At the r2SCAN+rVV10 level, the etch step *Ni + *Br → NiBr(g) (the Ni is an adatom, and takes Br from the terrace) on NiAl(110) surface carrying 1.1 Br atoms per nm² on its terrace (0.92 nm² cell) (remark: another form of the site takes a further ligand with no barrier) shows a zero-point correction to the activation barrier of -0.01 eV. At the r²SCAN level, an O atom (bonded to 2 In and 2 Ga; 3.40 Å from the defect) at interstitial H (charge -1; as a hydroxyl; nearest metals Ga at 2.7 Å, Ga at 2.7 Å, In at 2.8 Å, In at 2.8 Å and Ga at 3.2 Å) in amorphous In-Ga oxide (In:Ga = 3:1) (remark: such values missed their lab check; a learned potential made the glass; metals trap two of the electrons, and in HSE06 such forms are almost never as stable as charge +1; includes a lasting rearrangement of the glass) shows a NQCC C_Q for ¹⁷O of -3.01 MHz and an electric-field-gradient (EFG) asymmetry η of 0.77. At the r2SCAN-D4//ωB97X-D3(BJ) level, the product complex of the gas-phase protolysis RhCp(CO)2 + CH3SH → Rh(CH3S)(CO)2 + CpH (singlet) (remark: not checked against measurements) shows a ΔH(298 K) relative to separated reactants of 6.2 kJ/mol. According to r²SCAN, SiC (space group No. 186) (6H polytype, in shear on (10-10) along [-12-10], other stresses relaxed) has a lowest Γ-point optical mode frequency at a shear strain of 24.5% (imaginary frequencies given as negative) of 3.99 THz. According to RPBE//rev-vdW-DF2, Co(CH<sub>2</sub>CHCH<sub>2</sub>)(CO)<sub>3</sub> on Si-terminated CoSi<sub>2</sub>(111) with a preadsorbed CH<sub>3</sub> density of 5.4 × 10¹⁴ cm⁻² (1.49 nm² cell) (remark: the same calculation in rev-vdW-DF2 missed its lab check on clean surfaces; the surface itself rearranges; it binds differently on the clean surface) has an adsorption energy relative to that on the clean surface (positive = destabilized) of 0.05 eV. At the r2SCAN molecular dynamics level, one impact of a neutral 25 eV H atom on monolayer WSe<sub>2</sub> (incident along the normal, aimed at a point 0.1 Å from the highest W atom, on a line that passes 1.84 Å from Se at the top and 1.87 Å from Se at the top, slab at 0 K, depths below the host's highest atom, negative above it) (remark: one trajectory, not a mean) shows a kinetic energy (KE) of the bombarding particle after 5.4 fs of 0.47 eV, a kinetic energy (KE) of the bombarding particle after 6.5 fs of 21.02 eV, a kinetic energy (KE) of the bombarding particle after 7.4 fs of 23.91 eV, a kinetic energy (KE) of the bombarding particle after 8.3 fs of 24.23 eV, a kinetic energy (KE) of the bombarding particle after 10.2 fs of 24.57 eV and a kinetic energy (KE) of the bombarding particle after 11.1 fs of 24.53 eV. At the r²SCAN level, an O atom (bonded to 1 In, 2 Ga and 1 Zn; to 1 In, 1 Ga and 1 Zn without the defect; 3.15 Å from the defect) at interstitial H (charge -1; as H on metal; nearest metals Zn at 1.6 Å, Ga at 1.8 Å, In at 3.1 Å, In at 3.3 Å and In at 3.3 Å) in amorphous indium gallium zinc oxide with an atomic ratio of In:Ga:Zn = 3:1:1 (remark: not checked against measurements; a learned potential made the glass; usually not the lowest form at this charge; without the cell's charged background, about 0.2 eV higher per unit of positive charge; with the core hole its sign may differ) shows an initial-state O 1s core-level binding energy shift relative to the O average in the defect-free film of -0.10 eV and an initial-state O 1s core-level binding energy shift relative to the same atom in the defect-free structure of 0.42 eV. According to LC-ωPBE-D3(BJ)/SMD//B3LYP-D4, Si–O scission in Si(OH)<sub>3</sub>-OH by H<sub>3</sub>PO<sub>4</sub>(aq) (1 further explicit water, etchant at 1 mol/L, associative path) (remark: this method missed its lab check) has a largest free energy barrier at 25 °C measured from the reactants or any preceding minimum of 53.3 kJ/mol and a log10 k (Eyring, per bond, k in s⁻¹, 25 °C, 1 M etchant) of 3.5.